At the r²SCAN+rVV10 level, RaAc₃Bi₄ (Pm3̄m, no. 221) shows a volume per atom of 42.1 Å3/atom. At the GGA-PBEsol level, CaIrB₂ (Pnma, no. 62) shows a volume per atom of 12.2 Å3/atom. According to r²SCAN, ZnGaON (P3m1) has a maximum e_33 over all orientations of 1.08 C m⁻², a max. longitudinal piezoelectric d coefficient of 5.4 pC/N, a maximum piezoelectric voltage constant g_33 over all directions of 56.0 mV m/N, a highest shear piezoelectric constant d of any crystal cut of 9.3 pC/N, a hydrostatic piezoelectric coefficient d_h of 0.2 pC/N and a maximum piezoelectric coupling k² of a plate's thickness-extension mode of 4.2 %. At the HSE06 level, BYF (C2/m, no. 12) shows a theoretical band gap of 9.50 eV.